Calculated properties

According to DFT-r2SCAN, a N–Sr defect pair (NO–SrHf) in m-hafnia (O site (3 × Hf, 2.04–2.14 Å), q = +3) has an atoms-in-molecules (AIM) charge of one oxygen atom 4.6 Å from the defect's center of -1.33 e and an atoms-in-molecules (AIM) charge of one oxygen atom 5.5 Å from the defect's center of -1.32 e.